vapor-phase GaH2(OH) splitting into neutral GaH2 and OH fragments by r2SCAN-D4//ωB97X-D3(BJ) (remark: not checked against measurements) -> bond strength (BDE, 0 K) 4.47 eV
unimolecular decomposition of WHF5(g) to WF5(g) and H(g) by B2GP-PLYP-D3(BJ)//ωB97X-D3(BJ) (remark: not checked against measurements) -> bond strength (BDE, 0 K) 1.95 eV